Simulation summary

crystal & space group & system & functional & remark & result & observed \\
\hline
NaCaCdBi intermetallic & No. 216 & - & PET-OMAD-S (machine-learned potential) & - & lowest ω$_{opt}$(Γ) (< 0 if imaginary) 62.19 1/cm & - \\
Al2Ga3P3Se3 & Pm & - & HSE & - & average distance from Ga to its 4 nearest neighbors 2.392 Å; average distance from Al to its 4 nearest neighbors 2.388 Å & - \\
CdAlSbSe & No. 160 & biaxially strained by -1% in the (0001) plane & r²SCAN & without LO-TO splitting & top zone-centre optical mode 344 1/cm & - \\
GaAl$_5$P$_5$As & No. 8 & biaxially strained by +1% in the (001) plane & r²SCAN & - & strain-induced change in total energy 2.427 meV per atom; average in-plane stress (tensile positive) 1.842 GPa & - \\
AuAgIn intermetallic & No. 129 & - & N12 & - & volume per atom 19.0 Å^3/atom & - \\
HfTiRu$_2$ intermetallic & No. 225 & biaxially strained by +1.2% in the (001) plane & HSE & - & volume per atom 15.9 Å^3/atom & - \\
Rb$_4$HClBr$_2$ & No. 10 & uniaxial strain ε = -3% along [001] & CHGNet 0.3.0+D3(BJ) (machine-learned potential) & - & strain-induced change in total energy 1.193 meV per atom; tension-positive uniaxial stress -0.295 GPa & - \\
CuAu-type CuInSe$_2$ & - & biaxially strained by -1.5% in the (001) plane & HSE & - & theoretical minimum direct band gap 0.737 eV & unstrained CuInSe2 (chalcopyrite, I-42d): band gap = 1.05 eV (direct) \\
lanthanum indium selenide (LaInSe$_2$) & No. 160 & keeping the YInSe$_2$ lattice & r2SCAN+rVV10+SOC & - & theoretical minimum direct band gap 1.195 eV & - \\
ZrAuAl & Amm2 & - & r2SCAN+D3(BJ) & - & near-Fermi-level density of states (DOS, window half-width ≈ 0.4 eV) 0.555 states/eV per atom & - \\
Cd$_3$MgSeTe$_3$ & No. 160 & - & LDA & - & volume per atom 31.8 Å^3/atom & - \\
rhombohedral Sb & R-3m & - & HSE12 & - & theoretical E$_{gap}$ 0.00 eV & Sb (amorphous): band gap = 0.1 eV \\
BAlN$_2$ & No. 160 & - & PET-OMAD-S (machine-learned potential) & - & Voigt–Reuss–Hill shear modulus 150.4 GPa; Young's modulus (Voigt–Reuss–Hill average) 376.7 GPa; elastic stiffness constant C$_{11}$ 459.8 GPa; elastic stiffness constant C$_{12}$ 165.5 GPa; elastic stiffness constant C$_{13}$ 91.34 GPa; elastic stiffness constant C$_{33}$ 677.2 GPa & - \\
2H-CuAlO$_2$ & No. 194 & biaxially strained by -2% in the (11-20) plane & r²SCAN & - & perpendicular strain ε$_⊥$ along the (11-20) normal 1.172 % & - \\
Cs2Na2SeTe & P4mm & - & GGA-PBEsol & - & theoretical E$_{gap}$ 1.99 eV & - \\
YInGe$_2$O$_7$ & No. 5 & biaxially strained by -1% in the (001) plane & r2SCAN+rVV10+SOC & - & volume per atom 13.2 Å^3/atom & - \\